Simulation summary

Compound & Space group & Case & Method & Remark & Result \\
\hline
famatinite Cu3SbS4 & I-42m & -1% uniaxial strain along [100] & SevenNet-l3i5 (machine-learned potential) & - & strain energy 0.192 meV/atom; uniaxial stress (tension positive) -0.297 GPa \\
In$_{2}$GaAlAs$_{4}$ & P$\bar{4}$m2, no. 115 & - & DFT-r2SCAN & - & crystal density 5.095 g cm⁻³; mean nearest-neighbour distance 2.515 Å; lattice parameter a 4.162 Å; c lattice constant 11.78 Å; average distance from the As site to its 4 nearest neighbors 2.551 Å \\
Ta$_{4}$Cr$_{3}$ & P6/mmm, no. 191 & +3.6% uniaxial strain along [0001] & DFT-PBEsol & without LO-TO splitting & ω$_{max}$(Γ) 312 1/cm \\
VPt & P4/mmm, no. 123 & +4.5% biaxial strain in the (100) plane, other dimensions held & vdW-DF2 & - & density of states N(E) averaged over approximately E$_{F}$ ± 0.2 eV 1.113 states/eV per atom; Fermi velocity averaged over the Fermi surface 3.316 10⁵ m/s; strain energy 80.58 meV/atom; mean in-plane stress (negative in compression) 16.60 GPa \\
Ba$_{2}$ScHfO$_{6}$ & Fm$\bar{3}$m, no. 225 & - & DFT-PBEsol & - & bulk modulus B$_{0}$ 146 GPa \\
SrPbC4N4S4 & C2 & on the lattice of BaPbC4N4S4 & DFT (LDA) & - & theoretical E$_{g}$^dir 2.846 eV \\
FeGa2Si & P63/mmc & -1.2% biaxial strain in the (0001) plane & DFT-HSE06 & - & density of states N(E) averaged over approximately E$_{F}$ ± 0.2 eV 0.282 states/eV per atom; strain energy 4.937 meV/atom; mean in-plane stress (negative in compression) -5.194 GPa \\
CdIn$_{2}$GeSbAs$_{3}$ & Cm, no. 8 & - & B3LYP+SOC & doubtful & theoretical energy band gap 0.37 eV \\
CrB-type scandium monosilicide & - & at 5 GPa & DFT-r2SCAN & - & distance from scandium to the furthest atom in its first coordination sphere 2.913 Å; relative volume change -4.202 % \\
rocksalt-derived Mg$_{2}$NbN$_{3}$ & C2/m, no. 12 & - & r2SCAN+D3(BJ)-ATM & - & theoretical energy band gap 1.18 eV \\
MgBi$_{2}$O$_{6}$ & P4$_{2}$/mnm, no. 136 & +1% biaxial strain in the (001) plane & BEEF-vdW & - & lowest optical-branch frequency at the BZ center (negative for an imaginary mode) 65.19 1/cm \\
Ba2SrMoO6 & Fm-3m & - & DFT-PBEsol & - & elastic stiffness coefficient c$_{11}$ 241.8 GPa; elastic stiffness coefficient c$_{12}$ 51.60 GPa; elastic stiffness coefficient c$_{44}$ 10.42 GPa \\